| Compound | Space group | System | Theory | Result |
|---|---|---|---|---|
| cubic intermetallic SmAu₄In | F4̄3m, No. 216 | - | r²SCAN | density 14.21 g/cm^3; DOS(EF) 0.106 per eV per atom |
| monoclinic TcVLaSrO₆ | Pc, No. 7 | - | r²SCAN | density 6.44 g/cm^3; ΔE vs. competing phases 45 meV per atom; cohesive energy per atom 6.23 eV atom⁻¹ |
| tetragonal YFe₄Ge₂ (yttrium iron germanide) | P4₂/mnm, No. 136 | no spin | r²SCAN | density 7.94 g/cm^3; cohesive energy per atom 4.28 eV atom⁻¹; DOS(EF) 1.652 per eV per atom |
| triclinic Be₄Cl₃F₅ | P1, No. 1 | - | r²SCAN | density 2.04 g/cm^3; ΔE vs. competing phases 29 meV per atom; cohesive energy per atom 4.71 eV atom⁻¹ |
| orthorhombic GdLuO₃ (gadolinium lutetium oxide) | Pnma, No. 62 | - | r²SCAN | density 9.19 g/cm^3; ΔE vs. competing phases 46 meV per atom; cohesive energy per atom 7.12 eV atom⁻¹ |
| CsNaTiO3 | Cmcm | - | r²SCAN | density 4.41 g/cm^3; ΔE vs. competing phases -7 meV per atom; cohesive energy per atom 5.14 eV atom⁻¹ |
| KNiAuF6 | I-4m2 | - | r²SCAN+U | density 4.68 g/cm^3; ΔE vs. competing phases 174 meV per atom |
| orthorhombic TaCoSi (tantalum cobalt silicide) | Pnma, No. 62 | - | PBE | density 11.14 g/cm^3; ΔE vs. competing phases -122 meV per atom; cohesive energy per atom 6.63 eV atom⁻¹; DOS(EF) 0.24 per eV per atom |
| orthorhombic MnCrF₇ (manganese chromium fluoride) | Imma, No. 74 | - | r²SCAN+U | density 3.43 g/cm^3 |
| orthorhombic Fe₃CoP₂ (iron cobalt phosphide) | Amm2, No. 38 | - | r²SCAN | density 7.34 g/cm^3; ΔE vs. competing phases 12 meV per atom; cohesive energy per atom 4.62 eV atom⁻¹; DOS(EF) 0.31 per eV per atom |
| monoclinic CoMnF₄ (cobalt manganese fluoride) | P2/m, No. 10 | - | r²SCAN+U | density 4.28 g/cm^3; ΔE vs. competing phases 46 meV per atom |
| orthorhombic LiBOF₂ | Cmc2₁, No. 36 | - | PBE | density 2.14 g/cm^3; cohesive energy per atom 5.41 eV atom⁻¹ |